{"compound": "CsNiO2 (cesium nickel oxide)", "space_group": "C2/m, No. 12", "system": "double counting: following, kelvin: 600", "method": "PBEsol+DMFT at 600 K", "magnetic-ion character at the poorer band edge in DMFT, set to 0 if gapless or if a wide band determines the gap [%]": 53}
{"compound": "Cu6CdO8 (copper cadmium oxide)", "space_group": "Fm-3m, No. 225", "system": "double counting: following, kelvin: 600", "method": "PBEsol+DMFT at 600 K, paramagnetic", "DMFT spectral gap in the paramagnetic state [eV]": 0.0, "DMFT mass enhancement": 2.5, "DMFT-calculated electronic heat capacity coefficient per f.u. [mJ/(mol K²)]": 42.3, "largest PM-state long-lived site magnetic moment along one axis calculated with DMFT [μ_B]": 0.4, "maximum root-mean-square z component of the instantaneous local moment in DMFT [μ_B]": 0.87}
{"compound": "InCl", "space_group": "Pnma", "method": "r2SCAN+rVV10", "density ρ [g/cc]": 4.42, "crystal binding energy relative to isolated atoms [eV/atom]": 2.97, "measured": "InCl (P213): cohesive energy = 2.95 eV per atom; InCl (cubic, P213): density = 4.19 g/cm³ (298 K)"}
{"compound": "Li2AlCrO4", "space_group": "R-3m", "method": "DFT (PBEsol)", "frontier d-band width W [eV]": 1.92, "largest transfer integral within the frontier d-band manifold [eV]": 0.320, "spread of the on-site energies of the frontier d orbitals [eV]": 0.08}
{"compound": "intermetallic LaYPd6", "space_group": "P4/mmm, No. 123", "method": "DFT (r2SCAN)", "density ρ [g/cc]": 10.08, "energy above the convex hull of competing phases [meV/atom]": 0, "crystal binding energy relative to isolated atoms [eV/atom]": 4.93, "density of states at the Fermi energy [per eV per atom]": 0.26}
{"compound": "Pt3Cu6Zn9P2 (platinum copper zinc phosphide)", "space_group": "Amm2, No. 38", "method": "DFT (r2SCAN)", "elastic shear modulus [GPa]": 30, "Young's modulus [GPa]": 84}
{"compound": "Sc3Si2 (scandium silicide)", "space_group": "Pnma, No. 62", "system": "no spin", "method": "DFT (PBE)", "density ρ [g/cc]": 3.07, "crystal binding energy relative to isolated atoms [eV/atom]": 4.93, "density of states at the Fermi energy [per eV per atom]": 0.95}
{"compound": "RbMn2SbO", "space_group": "I4mm", "method": "DFT (r2SCAN)", "net magnetic moment μ [μ_B/atom]": 0.00}
{"compound": "SrLuCuSe3 (strontium lutetium copper selenide)", "space_group": "Cmcm, No. 63", "method": "r2SCAN, on the structure from r2SCAN", "optical relative permittivity at the r²SCAN level": 6.75}
{"compound": "Li3Sb5O13", "space_group": "R3", "method": "DFT (PBEsol)", "computed direct gap Eg^dir [eV]": 2.45}
{"compound": "jacutingaite (Pt2HgSe3)", "method": "hybrid DFT (HSE06)", "computed band-gap energy [eV]": 0.00}
{"compound": "Y3BiThSe5 (yttrium bismuth thorium selenide)", "space_group": "Cmmm, No. 65", "method": "r2SCAN+rVV10", "average volume per atom [Å^3/atom]": 31.0}
{"compound": "CsCdSb (cesium cadmium antimonide)", "space_group": "P4/nmm, No. 129", "method": "hybrid DFT (HSE06)", "computed band-gap energy [eV]": 0.00}
{"compound": "Ca3Fe5O12 (calcium iron oxide)", "space_group": "R3, No. 146", "method": "r2SCAN+U", "maximum local moment m_max [μ_B]": 3.93, "μ_0M_s [T]": 0.65, "magnitude of the spin polarisation of the Fermi-level density of states [%]": 100, "min(E_non-FM) − EFM [meV per magnetic atom]": -40}
{"compound": "ordered Hg0.75Zn0.25Br", "space_group": "P-1, No. 2", "method": "r2SCAN+D4", "density ρ [g/cc]": 6.85, "energy above the convex hull of competing phases [meV/atom]": 24}
{"compound": "rock-salt CaS", "space_group": "Fm-3m", "method": "evGW0", "computed band-gap energy [eV]": 4.53, "measured": "band gap = 4.41 eV"}
{"compound": "CsAuF3 (cesium gold fluoride)", "space_group": "I4/mmm, No. 139", "method": "DFT (r2SCAN)", "net magnetic moment μ [μ_B/atom]": 0.00}
{"compound": "Rb2SnTe5 (rubidium tin telluride)", "space_group": "I4/mcm, No. 140", "method": "hybrid DFT (HSE06)", "computed direct gap Eg^dir [eV]": 1.20}
{"compound": "intermetallic LiBaBi", "space_group": "P-6m2, No. 187", "method": "r2SCAN+rVV10", "density ρ [g/cc]": 5.88, "energy above the convex hull of competing phases [meV/atom]": 57, "crystal binding energy relative to isolated atoms [eV/atom]": 3.10}
{"compound": "Sc2S3O9", "space_group": "P63/m, No. 176", "method": "G0W0 with the Bethe-Salpeter equation (from r2SCAN)", "lowest G₀W₀-BSE excitation energy at Q = 0 [eV]": 5.64, "computed exciton binding energy Eb accounted for in the optical band gap [eV]": 1.24}
{"compound": "K2CuAuBr6 (potassium copper gold bromide)", "space_group": "P21/c, No. 14", "method": "r2SCAN+rVV10", "formation enthalpy [eV/atom]": -0.99}
{"compound": "BiOF", "space_group": "P4/nmm, No. 129", "method": "DFT (PBE)", "formation enthalpy [eV/atom]": -1.63}
{"compound": "ZnCo4O5 (zinc cobalt oxide)", "space_group": "I-4, No. 82", "method": "r2SCAN+U", "density ρ [g/cc]": 5.33}
{"compound": "intermetallic ThAl", "space_group": "Cmcm, No. 63", "method": "DFT (r2SCAN)", "density ρ [g/cc]": 7.96, "energy above the convex hull of competing phases [meV/atom]": 17, "crystal binding energy relative to isolated atoms [eV/atom]": 5.13, "density of states at the Fermi energy [per eV per atom]": 0.83, "measured": "density = 8.111 g/cm³ (X-ray density)"}